DFT results

Compound & Symmetry & Case & Theory & Result \\
\hline
Ti3Mo2Al & No. 123 & - & HSE06 hybrid DFT & density of states within about 0.2 eV of the Fermi energy 0.677 states/eV per atom \\
NbTiIr6 & No. 187 & - & LAK & density of states within about 0.2 eV of the Fermi energy 0.485 states/eV per atom \\
NbCr3C4 & Pm-3m & - & GGA-PBEsol & density of states within about 0.2 eV of the Fermi energy 0.964 states/eV per atom; degree of spin polarisation around E_F 46.37 %; Voigt–Reuss–Hill shear modulus 139.4 GPa; E_Hill 350.4 GPa; elastic stiffness coefficient c11 512.3 GPa; elastic stiffness coefficient c12 104.2 GPa \\
Nb8Ti & No. 139 & -2.4% (100) biaxial strain & GGA-PBEsol & density of states within about 0.2 eV of the Fermi energy 1.512 states/eV per atom; E_strain 16.87 meV atom⁻¹; average in-plane stress (tensile positive) -6.577 GPa \\
HfTa2S2Se4 & P3m1 & +3% biaxial strain in the (0001) plane & DFT-LDA & density of states within about 0.2 eV of the Fermi energy 0.699 states/eV per atom \\
B2 AgSc & No. 221 & - & LDA+SOC & density of states within about 0.2 eV of the Fermi energy 0.866 states/eV per atom; average v_F 4.188 10⁵ m/s \\
L12 titanium trialuminide & No. 221 & +0.75% (001) biaxial strain & r2SCAN meta-GGA & density of states within about 0.2 eV of the Fermi energy 0.556 states/eV per atom; average v_F 5.376 10⁵ m/s; E_strain 1.184 meV atom⁻¹; average in-plane stress (tensile positive) 1.751 GPa \\
Nb7Mo & P4/mmm & -0.75% biaxial strain in the (110) plane & r2SCAN+D3(BJ) & density of states within about 0.2 eV of the Fermi energy 1.207 states/eV per atom; E_strain 1.171 meV atom⁻¹; average in-plane stress (tensile positive) -1.297 GPa \\
TiAu6Sn & No. 12 & +1.5% (001) biaxial strain & GGA-PBEsol & density of states within about 0.2 eV of the Fermi energy 0.505 states/eV per atom; E_strain 2.980 meV atom⁻¹; average in-plane stress (tensile positive) 1.805 GPa \\
WIr4 & No. 87 & using the WAu4 cell parameters & DFT-LDA & density of states within about 0.2 eV of the Fermi energy 1.046 states/eV per atom \\
Rh4CuAl3 & No. 47 & - & OFR2 & density of states within about 0.2 eV of the Fermi energy 0.427 states/eV per atom \\
HfCu2Zn & No. 123 & using the TiCu2Zn cell parameters & HSE06 hybrid DFT & density of states within about 0.2 eV of the Fermi energy 0.497 states/eV per atom; average v_F 7.201 10⁵ m/s \\
MnAlSn & P4/nmm & - & GGA-PBEsol & density of states within about 0.2 eV of the Fermi energy 0.638 states/eV per atom; Voigt–Reuss–Hill shear modulus 57.03 GPa; E_Hill 142.1 GPa; elastic stiffness coefficient c11 158.8 GPa; elastic stiffness coefficient c12 81.44 GPa; elastic stiffness coefficient c13 44.25 GPa \\
CaLaCd & I4mm & - & WC & density of states within about 0.2 eV of the Fermi energy 0.941 states/eV per atom; average v_F 3.023 10⁵ m/s \\
Y2Ni2Si & No. 71 & - & GGA-PBEsol & density of states within about 0.2 eV of the Fermi energy 0.733 states/eV per atom \\
InMgSb & No. 160 & - & WC & density of states within about 0.2 eV of the Fermi energy 0.337 states/eV per atom \\
Rh8Ga & I4/mmm & on the lattice of Mn8Ga & GGA-PBEsol & density of states within about 0.2 eV of the Fermi energy 1.071 states/eV per atom \\
Y3Rh2PdIn3 & No. 189 & - & v2-sregTM & density of states within about 0.2 eV of the Fermi energy 0.603 states/eV per atom \\
WNb2S4Se2 & No. 156 & - & vdW-DF2 & density of states within about 0.2 eV of the Fermi energy 0.675 states/eV per atom \\
BaCuSn3 & No. 107 & - & GGA-PBEsol & density of states within about 0.2 eV of the Fermi energy 0.273 states/eV per atom \\
La3Li2Sn2 & No. 71 & -1.2% (001) biaxial strain & AM05 & density of states within about 0.2 eV of the Fermi energy 1.044 states/eV per atom \\
Hf2Ir3CuSi4 & P-4m2 & - & HSEsol & density of states within about 0.2 eV of the Fermi energy 0.335 states/eV per atom \\
InGe2Te3 & No. 71 & +3% (001) biaxial strain & HSE06 hybrid DFT & density of states within about 0.2 eV of the Fermi energy 0.356 states/eV per atom \\
Y4Ni3Pt & No. 123 & - & GGA-PBEsol & density of states within about 0.2 eV of the Fermi energy 0.646 states/eV per atom \\